First-principles data

| crystal | system | method | remark | result |
|---|---|---|---|---|
| gas-phase reaction Rh(Me-amd)(cod) → Rh(Me-amd) + cod | Me-amd: N,N'-dimethylacetamidinato, cod: 1,5-cyclooctadiene | a collision-limit estimate on ωB97M-V//PBE0-D3(BJ) | not checked against measurements; unsure, as CCSD(T) disagrees; a ground state's spin is unsure | upper limit of log10 k∞ (k∞ in s⁻¹) at 200 °C -17.2; upper limit of log10 k∞ (k∞ in s⁻¹) at 300 °C -10.5; upper limit of log10 k∞ (k∞ in s⁻¹) at 400 °C -5.9 |
| gas-phase reaction As(NHMe)3 → As(NHMe)2 + NHMe | - | a collision-limit estimate on ωB97M-V//PBE0-D3(BJ) | not checked against measurements | upper limit of log10 k∞ (k∞ in s⁻¹) at 200 °C -10.0; upper limit of log10 k∞ (k∞ in s⁻¹) at 300 °C -4.8; upper limit of log10 k∞ (k∞ in s⁻¹) at 400 °C -1.2 |
| gas-phase reaction ZnI → Zn + I | - | a collision-limit estimate on CCSD(T)//PBE0-D3(BJ) | not checked against measurements | upper limit of log10 k∞ (k∞ in s⁻¹) at 200 °C 3.0; upper limit of log10 k∞ (k∞ in s⁻¹) at 300 °C 4.9; upper limit of log10 k∞ (k∞ in s⁻¹) at 400 °C 6.2 |
| gas-phase reaction MoO2(OMe)2 → MoO2(OMe) + OMe | - | a collision-limit estimate on PBE0-D3(BJ) | not checked against measurements | upper limit of log10 k∞ (k∞ in s⁻¹) at 200 °C -23.6; upper limit of log10 k∞ (k∞ in s⁻¹) at 300 °C -16.1; upper limit of log10 k∞ (k∞ in s⁻¹) at 400 °C -10.8 |
| gas-phase reaction GaMe3(thf) → GaMe3 + THF | thf: tetrahydrofuran | a collision-limit estimate on ωB97M-V//PBE0-D3(BJ) | not checked against measurements | upper limit of log10 k∞ (k∞ in s⁻¹) at 200 °C 11.6; upper limit of log10 k∞ (k∞ in s⁻¹) at 300 °C 12.7 |
| gas-phase reaction RhCp(CO)(PH3) → RhCp(CO) + PH3 | - | a collision-limit estimate on ωB97M-V//PBE0-D3(BJ) | not checked against measurements; a ground state's spin is unsure | upper limit of log10 k∞ (k∞ in s⁻¹) at 200 °C -2.8; upper limit of log10 k∞ (k∞ in s⁻¹) at 300 °C 0.8; upper limit of log10 k∞ (k∞ in s⁻¹) at 400 °C 3.4 |
| gas-phase reaction [ZnCl(OEt)]2 → 2 ZnCl(OEt) | - | a collision-limit estimate on CCSD(T)//PBE0-D3(BJ) | not checked against measurements | upper limit of log10 k∞ (k∞ in s⁻¹) at 200 °C -3.2; upper limit of log10 k∞ (k∞ in s⁻¹) at 300 °C 0.8; upper limit of log10 k∞ (k∞ in s⁻¹) at 400 °C 3.6 |
| gas-phase reaction IrBr2 → IrBr + Br | - | a collision-limit estimate on CCSD(T)//PBE0-D3(BJ) | not checked against measurements; spin-orbit coupling is treated only roughly | upper limit of log10 k∞ (k∞ in s⁻¹) at 200 °C -20.4; upper limit of log10 k∞ (k∞ in s⁻¹) at 300 °C -13.9; upper limit of log10 k∞ (k∞ in s⁻¹) at 400 °C -9.3 |
| the gas-phase reaction Co(dmamp)3 → Co(dmamp)2 + dmamp | dmamp: 1-dimethylamino-2-methyl-2-propoxo | a collision-limit estimate on PBE0-D3(BJ) | not checked against measurements; a ground state's spin is unsure | upper limit of log10 k∞ (k∞ in s⁻¹) at 200 °C 3.0; upper limit of log10 k∞ (k∞ in s⁻¹) at 300 °C 6.0; upper limit of log10 k∞ (k∞ in s⁻¹) at 400 °C 8.1 |
| gas-phase reaction SiMe3(OtBu) → SiMe2(OtBu) + Me | - | a collision-limit estimate on CCSD(T)//PBE0-D3(BJ) | not checked against measurements | upper limit of log10 k∞ (k∞ in s⁻¹) at 200 °C -23.8; upper limit of log10 k∞ (k∞ in s⁻¹) at 300 °C -16.4; upper limit of log10 k∞ (k∞ in s⁻¹) at 400 °C -11.2 |
| gas-phase reaction Mo(O)Me4 → Mo(O)Me3 + Me | - | a collision-limit estimate on PBE0-D3(BJ) | not checked against measurements | upper limit of log10 k∞ (k∞ in s⁻¹) at 200 °C 5.1; upper limit of log10 k∞ (k∞ in s⁻¹) at 300 °C 7.5; upper limit of log10 k∞ (k∞ in s⁻¹) at 400 °C 9.3 |
| gas-phase reaction B(hmds)3 → B(hmds)2 + hmds | hmds: bis(trimethylsilyl)amido | a collision-limit estimate on PBE0-D3(BJ) | not checked against measurements | upper limit of log10 k∞ (k∞ in s⁻¹) at 200 °C -21.4; upper limit of log10 k∞ (k∞ in s⁻¹) at 300 °C -13.3; upper limit of log10 k∞ (k∞ in s⁻¹) at 400 °C -7.6 |
| gas-phase reaction HfBr4 → HfBr3 + Br | - | a collision-limit estimate on r2SCAN-D4//PBE0-D3(BJ) | not checked against measurements | upper limit of log10 k∞ (k∞ in s⁻¹) at 200 °C -30.6; upper limit of log10 k∞ (k∞ in s⁻¹) at 300 °C -22.2; upper limit of log10 k∞ (k∞ in s⁻¹) at 400 °C -16.3 |
| gas-phase reaction GeH3Cl → GeH3 + Cl | - | a collision-limit estimate on ωB97M-V//PBE0-D3(BJ) | not checked against measurements | upper limit of log10 k∞ (k∞ in s⁻¹) at 200 °C -27.4; upper limit of log10 k∞ (k∞ in s⁻¹) at 300 °C -19.7; upper limit of log10 k∞ (k∞ in s⁻¹) at 400 °C -14.3 |
| gas-phase reaction Y(vinyl)3 → Y(vinyl)2 + vinyl | - | a collision-limit estimate on PBE0-D3(BJ) | not checked against measurements | upper limit of log10 k∞ (k∞ in s⁻¹) at 200 °C -17.1; upper limit of log10 k∞ (k∞ in s⁻¹) at 300 °C -10.7; upper limit of log10 k∞ (k∞ in s⁻¹) at 400 °C -6.3 |
| the gas-phase reaction Zr(OMe)4(OH2) → Zr(OMe)4 + H2O | - | a collision-limit estimate on r2SCAN-D4//PBE0-D3(BJ) | not checked against measurements | upper limit of log10 k∞ (k∞ in s⁻¹) at 200 °C 11.9; upper limit of log10 k∞ (k∞ in s⁻¹) at 300 °C 12.6; upper limit of log10 k∞ (k∞ in s⁻¹) at 400 °C 13.1 |
| gas-phase reaction AlMe2F → AlMeF + Me | - | a collision-limit estimate on ωB97M-V//PBE0-D3(BJ) | not checked against measurements | upper limit of log10 k∞ (k∞ in s⁻¹) at 200 °C -21.8; upper limit of log10 k∞ (k∞ in s⁻¹) at 300 °C -14.9; upper limit of log10 k∞ (k∞ in s⁻¹) at 400 °C -10.1 |
| gas-phase reaction Ti(SiCl3)Cl3 → TiCl3 + SiCl3 | - | a collision-limit estimate on r2SCAN-D4//PBE0-D3(BJ) | not checked against measurements | upper limit of log10 k∞ (k∞ in s⁻¹) at 200 °C 0.3; upper limit of log10 k∞ (k∞ in s⁻¹) at 300 °C 3.7; upper limit of log10 k∞ (k∞ in s⁻¹) at 400 °C 6.1 |
| gas-phase reaction SnBr3 → SnBr2 + Br | - | a collision-limit estimate on PBE0-D3(BJ) | not checked against measurements | upper limit of log10 k∞ (k∞ in s⁻¹) at 200 °C -0.3; upper limit of log10 k∞ (k∞ in s⁻¹) at 300 °C 2.7; upper limit of log10 k∞ (k∞ in s⁻¹) at 400 °C 4.7 |
| gas-phase reaction YCp3(CO) → YCp3 + CO | - | a collision-limit estimate on ωB97M-V//PBE0-D3(BJ) | not checked against measurements; at the collision or kT/h limit | upper limit of log10 k∞ (k∞ in s⁻¹) at 200 °C 13.0; upper limit of log10 k∞ (k∞ in s⁻¹) at 300 °C 13.1; upper limit of log10 k∞ (k∞ in s⁻¹) at 400 °C 13.1 |
| the gas-phase reaction TaCl4Br → TaCl3Br + Cl | - | a collision-limit estimate on PBE0-D3(BJ) | not checked against measurements | upper limit of log10 k∞ (k∞ in s⁻¹) at 200 °C -21.0; upper limit of log10 k∞ (k∞ in s⁻¹) at 300 °C -14.3; upper limit of log10 k∞ (k∞ in s⁻¹) at 400 °C -9.6 |
| gas-phase reaction [La(OH)3]2 → 2 La(OH)3 | - | a collision-limit estimate on CCSD(T)//PBE0-D3(BJ) | not checked against measurements | upper limit of log10 k∞ (k∞ in s⁻¹) at 200 °C -6.7; upper limit of log10 k∞ (k∞ in s⁻¹) at 300 °C -2.3; upper limit of log10 k∞ (k∞ in s⁻¹) at 400 °C 0.9 |
| gas-phase reaction Mg(NMe2)2 → Mg(NMe2) + NMe2 | - | a collision-limit estimate on ωB97M-V//PBE0-D3(BJ) | not checked against measurements | upper limit of log10 k∞ (k∞ in s⁻¹) at 200 °C -11.9; upper limit of log10 k∞ (k∞ in s⁻¹) at 300 °C -6.4; upper limit of log10 k∞ (k∞ in s⁻¹) at 400 °C -2.6 |
| the gas-phase reaction [SrF2]2 → 2 SrF2 | - | a collision-limit estimate on r2SCAN-D4//PBE0-D3(BJ) | not checked against measurements | upper limit of log10 k∞ (k∞ in s⁻¹) at 200 °C -11.6; upper limit of log10 k∞ (k∞ in s⁻¹) at 300 °C -6.3; upper limit of log10 k∞ (k∞ in s⁻¹) at 400 °C -2.7 |